{"formula": "α-quartz SiO2(0001) with 9.7 geminal silanols per nm²", "case": "band of the O-H stretch of hydrogen-bonded OH bonded to Si (the higher in wavenumber of 2 such; one mode per cell) at the reacting site after the step O-H* + SiMe3(NMe2) → O-SiMe3* + HNMe2, 1.4 nm² cell", "xc": "PBEsol", "remark": "not checked against measurements; the product may have lower forms", "infrared intensity (per cell, field normal to the surface) [km/mol]": 0.0}